Simulation summary

| Formula | Symmetry | measured | Functional | Remark | Computed band gap E_g [eV] |
|---|---|---|---|---|---|
| MgFeF₄ | Cmmm | - | r2SCAN+U | - | 3.26 |
| YScMg₂B₂ | P4̄m2 | - | hybrid DFT (HSE06) | - | 0.00 |
| SnMo₅O₈ | P2₁/c | - | hybrid DFT (HSE06) | - | 0.39 |
| ZrSe₂S | P2₁/m | - | hybrid DFT (HSE06) | - | 1.28 |
| Ti₄C₃S | P6₃/mmc | - | DFT (r2SCAN) | - | 0.00 |
| Hf₂SiN₄ | Fd3̄m | - | hybrid DFT (HSE06) | - | 0.00 |
| PtSb2Se5 | R-3m | - | HSEsol | - | 0.23 |
| cubic BP | - | band gap 2.0 eV (adamantine, 300 K) | GW (G₀W₀@r2SCAN) | - | 2.14 |
| Te₂SeO₇ | Pmn2₁ | - | r2SCAN+D4 | - | 3.65 |
| Ba₃Lu₂In₂O₉ | R3 | - | DFT (r2SCAN) | - | 3.22 |
| LaMgAsO | P4/nmm | - | hybrid DFT (HSE06) | - | 1.95 |
| OsSi | F4̄3m | OsSi (P213): band gap 0.34 eV (direct) | r2SCAN+rVV10 | - | 0.00 |
| ordered Ga₀.₂₅Al₀.₇₅As | Pmn2₁ | Ga0.25Al0.75As (alloy, F-43m): band gap 2.0 eV (300 K, indirect, Schottky barrier photoresponse) | hybrid DFT (HSE06) | - | 2.03 |
| ZnBe₂S₃ | Imm2 | - | hybrid DFT (HSE06) | - | 3.97 |
| SnP₂O₇ | P6₃/m | - | G0W0 with spin-orbit coupling | - | 7.98 |
| MgBe₄Se₅ | I4̄ | - | hybrid DFT (HSE06) | - | 3.63 |
| ordered NaInBiSb₂.₅As₀.₅ | P2₁/m | - | hybrid DFT (HSE06) | - | 0.63 |
| InGe₂As | Pmn2₁ | - | hybrid DFT (HSE06) | - | 0.40 |
| GeSiTe3 | R-3 | - | hybrid DFT (HSE06) | - | 1.69 |
| Cs₂NiO₃ | Cmcm | - | r2SCAN+U | - | 0.52 |
| InS | I4/mcm | InS (orthorhombic, Pnnm): band gap 1.9 eV | hybrid DFT (HSE06) | - | 0.69 |
| HgZn₂Be₇Te₁₀ | P4̄m2 | - | hybrid DFT (HSE06) | - | 2.08 |
| HfTa3B8 | P6/mmm | - | DFT (r2SCAN) | - | 0.00 |
| Na5Nd4Si4O16F | I-4 | - | hybrid DFT (HSE06) | 4f levels left out | 6.32 |